DFT results

compound & space group & case & functional & result \\
\hline
CrSb$_2$Se$_4$ & C2/m, monoclinic & 121Sb nuclear gamma resonance (NGR) spectrum & r²SCAN+rVV10 & mean isomer shift against InSb -6.16 mm/s \\
As$_2$PbZn$_2$ & P$\bar{3}$m1, trigonal & - & DFT-r2SCAN & mean Bader charge (Zn) 0.58 e; mean Bader charge (Pb) 0.79 e; mean Bader charge (As) -0.97 e \\
Pt$_5$Sc & C2/m, monoclinic & - & DFT-r2SCAN & nearest neighbours (Pt–Pt) 2.78 Å; nearest neighbours (Sc–Pt) 2.79 Å \\
AtBa$_8$P$_5$ & I$\bar{4}$, tetragonal & - & r²SCAN+rVV10 & electron density of states mass 0.67 m_e; effective density of conduction states at 300 K 1.4e+19 per cm³; distance to the next conduction band 0.07 eV; hole mass 1.0 m_e; hole density of states mass 0.99 m_e; effective density of valence states at 300 K 2.5e+19 per cm³ \\